Formula	Space group	Case	Functional	Remark	Result
MoFe<sub>2</sub>Al (110)	Fm-3m, #225	10.2 Å film	PBEsol+SOC	not the ground state	theoretical band-gap energy 0.00 eV
TaNbO<sub>5</sub>	Cc, #9	Re<sub>Ta</sub>, 1 in 4	HSE	-	cell length a 8.260 angstrom; b-axis length 6.434 angstrom; lattice constant c 7.637 angstrom; average bond length at the dopant site (6 nearest neighbors) 1.944 angstrom; volume change per atom -1.503 %
NaAgIn<sub>2</sub>Te<sub>4</sub>	I-4, #82	Cd<sub>Ag</sub>, 1 in 4	HSE	doubtful: it includes the strain energy of another functional's geometry	substitution energy 0.47 eV
Mg2PtAl	P63/mmc	(11-20) surface, 10.9 Å film	GGA-PBEsol	-	theoretical band-gap energy 0.00 eV
Sr<sub>2</sub>Zr<sub>2</sub>Sb<sub>2</sub>OF<sub>2</sub> (100)	I4/mmm, #139	4.3 Å film	BLYP	-	average DOS within approximately ±0.2 eV of the Fermi level 0.425 states/eV per atom
stannite-type Cu<sub>2</sub>HgGeTe<sub>4</sub>	-	Ge<sub>i</sub><sup>0</sup>, 32-atom cell	HSE	-	theoretical maximum gap around the Fermi energy 0.453 eV; theoretical occupied-unoccupied gap 0.453 eV
LaAu<sub>2</sub>	-	thin (110)-oriented layer, about 8 Å thick, with Pt for the outermost Au	BLYP	-	workfunction 2.94 eV
ReSeTe	F-43m, #216	-	HISS+SOC	-	theoretical minimum direct energy gap 0.951 eV
Ni<sub>3</sub>Pb	Pm-3m, #221	-	r²SCAN	-	cell length a 3.764 angstrom; crystal density 11.94 g cm⁻³; average nearest-neighbour interatomic distance 2.661 angstrom; average distance from Pb to its 12 nearest neighbors 2.661 angstrom
RhAl<sub>3</sub>	P4<sub>2</sub>/mnm, #136	-	HISS	-	average DOS within approximately ±0.4 eV of the Fermi level 0.148 states/eV per atom
PdCuAsO	P4/nmm, #129	-	MACE-MPA-0 (machine-learned potential)	-	elastic stiffness coefficient c<sub>44</sub> 4.64 GPa; Poisson's ratio (Voigt–Reuss–Hill average) 0.379; polycrystalline longitudinal sound velocity 3.377 km/s; isotropic aggregate V<sub>S</sub> 1.490 km/s; Debye temperature derived from elastic moduli 194.2 K
ilmenite-type ZnSiO3	R-3	(11-20) surface, 4.8 Å film	GGA-PBEsol	-	surface energy 1.23 J m⁻²
Na<sub>2</sub>Nb<sub>2</sub>Se<sub>3</sub>S	P3m1, #156	V<sub>Na</sub><sup>0</sup> (next to 3 S and 3 Se), 32-atom cell, from the pure elements	GGA-PBEsol	-	energy of formation 1.18 eV
Pb<sub>16</sub>Sn<sub>8</sub>S<sub>19</sub>BrSe<sub>4</sub>	Cm, #8	-	r²SCAN+rVV10	-	theoretical occupied-unoccupied gap 0.000 eV
Nb<sub>3</sub>Ti<sub>5</sub>C<sub>8</sub>	R3m, #160	B<sub>C</sub> (site 2 of 8), 12.5% B	r²SCAN	-	cell length a 3.117 angstrom; lattice constant c 61.10 angstrom; average bond length at the dopant site (6 nearest neighbors) 2.253 angstrom; volume change per atom 1.280 %
Mg<sub>2</sub>RuCoSb<sub>2</sub>	C2/c, #15	-	r²SCAN	-	cell length a 8.556 angstrom; b-axis length 12.37 angstrom; lattice constant c 5.997 angstrom